BS2 (boron disulfide) (P2_1/c), Te_S (site 2 of 4), 3.12% Te doping by r2SCAN+D3(BJ) => theoretical widest gap near the Fermi level 2.408 eV, theoretical gap between filled and empty levels 2.408 eV
BiCuBaAs (P4/nmm), (100) face, 6.5 Å thick film by hybrid DFT (HSE06) (remark: doubtful: it includes the strain energy of another functional's geometry) => surface energy 0.67 J/m2
ordered Ta0.5Nb0.5W (F-43m), Pb_Nb, 1 out of 8 by MACE-MPA-0 (machine-learned potential) => substitution energy 2.64 eV
Pt3SnS2Se6, V_Se× (site 2 of 6) in a sheet, 36-atom host supercell, chemical potentials taken from the elemental phases by DFT (PBEsol) => formation energy 2.00 eV
CuRh3Sc4 (P4/mmm), (110) face, 9.0 Å thick film by DFT (PBEsol) => work function 3.94 eV
GaBiO3 (Pcca), (001) face, 9.9 Å thick film by hybrid DFT (HSE06) => mean distance to the nearest neighbour 1.886 Å, distance between the film's outermost nuclei 7.672 Å, shortest distance between two atoms 1.735 Å
Pb4Mg3Se7 (C2/m) by PET-OMAD-S (machine-learned potential) => volume 25.0 Å³/atom
RuFeTa6 (C2/m) by optPBE-vdW => volume 16.7 Å³/atom
KInCl3 (R-3), Ga substituting for In (site 2 of 2), 1 in 8 by DFT (r2SCAN) => lattice constant a 7.748 Å, lattice constant c 17.75 Å, mean distance from the doped site to its 6 nearest neighbours 2.968 Å, change in volume per atom -1.634 %
In4GaAl2As7 (Cm) by r2SCAN0 => theoretical widest gap near the Fermi level 2.067 eV, theoretical gap between filled and empty levels 2.067 eV
Ga2Zn2Cu7 (Imm2) by DFT (LDA) => density of states within about 0.4 eV of the Fermi level 0.269 states/eV per atom
AlAu (P4/nmm) by DFT (PBEsol) => density of states within about 0.2 eV of the Fermi level 0.278 states/eV per atom, mean Fermi velocity 8.031 10⁵ m/s